{"formula": "CaRh3GaSi", "sg": "#187", "xc": "r2SCAN", "spectral width of the indefinite-permittivity range [eV]": 0.00, "average imaginary part of the interband relative permittivity (800–2500 nm)": 26}
{"formula": "La2Pt3Ga4Sn", "sg": "P-4m2", "xc": "r2SCAN", "spectral width of the indefinite-permittivity range [eV]": 0.00, "average imaginary part of the interband relative permittivity (800–2500 nm)": 32}
{"formula": "AgAu4Zn8", "sg": "#25", "xc": "r2SCAN", "spectral width of the indefinite-permittivity range [eV]": 0.00, "average imaginary part of the interband relative permittivity (800–2500 nm)": 55}
{"formula": "Ba2Pt3AuSb4", "sg": "P-4m2", "xc": "r²SCAN+rVV10", "spectral width of the indefinite-permittivity range [eV]": 0.00, "average imaginary part of the interband relative permittivity (800–2500 nm)": 26}
{"formula": "YRhPd2Ga4", "sg": "#166", "xc": "r2SCAN", "spectral width of the indefinite-permittivity range [eV]": 0.00, "average imaginary part of the interband relative permittivity (800–2500 nm)": 36}
{"formula": "SrMg5In7", "sg": "#44", "xc": "r2SCAN", "spectral width of the indefinite-permittivity range [eV]": 0.00, "average imaginary part of the interband relative permittivity (800–2500 nm)": 69}
{"formula": "Sc2ZrGa9", "sg": "#123", "xc": "r2SCAN", "spectral width of the indefinite-permittivity range [eV]": 0.00, "average imaginary part of the interband relative permittivity (800–2500 nm)": 29}
{"formula": "La3Mg2Al", "sg": "#164", "xc": "r2SCAN", "spectral width of the indefinite-permittivity range [eV]": 0.00, "average imaginary part of the interband relative permittivity (800–2500 nm)": 29}
{"formula": "BaSrPd", "sg": "#74", "xc": "r2SCAN", "spectral width of the indefinite-permittivity range [eV]": 0.00, "average imaginary part of the interband relative permittivity (800–2500 nm)": 23}
{"formula": "La2RuAu", "sg": "#10", "xc": "r2SCAN", "spectral width of the indefinite-permittivity range [eV]": 0.00, "average imaginary part of the interband relative permittivity (800–2500 nm)": 27}
{"formula": "Sr4PtZn3", "sg": "Pmm2", "xc": "r2SCAN", "spectral width of the indefinite-permittivity range [eV]": 0.00, "average imaginary part of the interband relative permittivity (800–2500 nm)": 32}
{"formula": "Sc2Ni3PtGa2", "sg": "P3m1", "xc": "r2SCAN", "spectral width of the indefinite-permittivity range [eV]": 0.00, "average imaginary part of the interband relative permittivity (800–2500 nm)": 32}